compound	space group	method	plasma frequency [eV]	rms Fermi velocity [×10⁵ m/s]	resistivity times mean free path [×10⁻¹⁶ Ω m²]	lowest plasma frequency [eV]	highest plasma frequency [eV]	resistivity times mean free path along best axis [×10⁻¹⁶ Ω m²]
Y8AgGe5 (yttrium silver germanide)	I-4	DFT-r2SCAN	1.25	1.64	56.0	1.06	1.34	47.8